DFT results

compound, system, theory, remark, ⁹¹Zr anisotropic hyperfine coupling constant b (A∥ = a + 2b) [MHz]
monoclinic ZrO2, "substitutional cadmium on the zirconium site, charge -1, spin 1/2, about C1 symmetry, nucleus: Zr with 7 O at 1.99 to 2.32 Å, 4.71 Å from the atom with the most spin", hybrid DFT (HSE06), this charge is never the stable one; the isotropic part lacks core polarization, -1.10